DFT results

Compound  Space group  Case  Method  Remark  Result
LiTaO3  R3c  LiNbO3-type structure, in compression along [2-1-10], other stresses relaxed  HSE06 on r²SCAN geometries  not checked against measurements  ideal compressive strength (estimated at r2SCAN's peak strain) 26.5 GPa
the reaction CH2CNCH* → CH2CNC* + H* on Al-terminated RuAl(100)  -  -  RPBE//rev-vdW-DF2  not checked against measurements  reaction energy (each species adsorbed separately) 0.76 eV
gas-phase dissociation ZnEt2(PMe3) → ZnEt(PMe3) + C2H5  -  -  PBE0-D3(BJ)//ωB97X-D3(BJ)  not checked against measurements  bond dissociation energy at 0 K 2.70 eV
Ni diffusion along the Σ5 (310)[001] symmetric tilt grain boundary in fcc Cu  -  -  RPBE  the same calculation in r2SCAN missed its lab check  migration barrier of the pair of substitutional Ni and a vacancy on Cu sites (along [001]) 0.68 eV; migration barrier of the pair of substitutional Ni and a vacancy on Cu sites (along [1-30]) 0.81 eV; migration barrier of the Ni interstitial or interstitialcy (along [001]) 0.40 eV; migration barrier of the Ni interstitial or interstitialcy (along [1-30]) 0.77 eV